{"compound": "calcium yttrium telluride (CaYTe2)", "space_group": "P4/nmm", "method": "linear response in r²SCAN", "electron-phonon coupling constant λ (r2SCAN)": 0.68}
{"compound": "praseodymium thulium lead germanide (Pr4TmPb3Ge)", "space_group": "Cmc2_1", "method": "linear response in r²SCAN", "electron-phonon coupling constant λ (r2SCAN)": 0.41}
{"compound": "Nd-Bi compound NdBi2", "space_group": "Cmce", "method": "linear response in r²SCAN", "electron-phonon coupling constant λ (r2SCAN)": 0.35}
{"compound": "molybdenum technetium germanide (Mo2TcGe)", "space_group": "P4_2/mmc", "method": "linear response in r²SCAN", "electron-phonon coupling constant λ (r2SCAN)": 0.59}
{"compound": "rock-salt ZrN", "space_group": "Fm-3m", "method": "linear response in r²SCAN", "electron-phonon coupling constant λ (r2SCAN)": 0.84, "experiment": "electron–phonon coupling constant 0.67"}
{"compound": "scandium hafnium nitride (ScHf3N4)", "space_group": "R-3m", "method": "linear response in r²SCAN", "electron-phonon coupling constant λ (r2SCAN)": 0.70}
{"compound": "Ti-Pt-Sn compound Ti2Pt9Sn", "space_group": "P-3m1", "method": "linear response in r²SCAN", "electron-phonon coupling constant λ (r2SCAN)": 0.15}
{"compound": "Zr-Nb-Os compound Zr3Nb2Os3", "space_group": "P6_3/mcm", "method": "linear response in r²SCAN", "electron-phonon coupling constant λ (r2SCAN)": 0.65}
{"compound": "Zr-Rh-Ir-In compound Zr3Rh2IrIn3", "space_group": "P-6", "method": "linear response in r²SCAN", "electron-phonon coupling constant λ (r2SCAN)": 0.71}
{"compound": "cesium holmium telluride (CsHo2Te3)", "space_group": "R3m", "method": "linear response in r²SCAN", "electron-phonon coupling constant λ (r2SCAN)": 0.34}
{"compound": "W-Rh-Pd compound WRhPd", "space_group": "Imm2", "method": "linear response in r²SCAN", "electron-phonon coupling constant λ (r2SCAN)": 0.45}
{"compound": "thulium lead germanide (Tm5Pb2Ge2)", "space_group": "Cmce", "method": "linear response in r²SCAN", "electron-phonon coupling constant λ (r2SCAN)": 0.33}
{"compound": "magnesium titanium boride (MgTiB4)", "space_group": "P6/mmm", "method": "linear response in r²SCAN", "electron-phonon coupling constant λ (r2SCAN)": 0.34}
{"compound": "LaOsGe3", "space_group": "I4mm", "method": "linear response in r²SCAN", "electron-phonon coupling constant λ (r2SCAN)": 0.39}
{"compound": "Sc-Ni-In compound ScNiIn", "space_group": "P-62m", "method": "linear response in r²SCAN", "electron-phonon coupling constant λ (r2SCAN)": 0.65}
{"compound": "sodium molybdenum nitride (NaMo3N4)", "space_group": "R3m", "method": "linear response in r²SCAN", "electron-phonon coupling constant λ (r2SCAN)": 0.53}